Calculated properties

metallic rhodium (Fm-3m, #225), decohesion at a (111) layer of manganese atoms substituting for rhodium, manganese sheet concentration 4.0/nm², equivalent to 1 in every 4 primitive planar cells, neutral supercell, split at an interlayer distance of 2.19 Å by r2SCAN (remark: not checked against measurements; r2SCAN probably overstates the clean faces' magnetism) -> change in work of separation per Mn solute atom vs. the undoped crystal, without surface relaxation -0.16 eV, theoretical cohesive strength for rigid-block separation 32.9 GPa, change in peak cohesive stress (σ_max − σ_max,pure)/σ_max,pure -4.8 %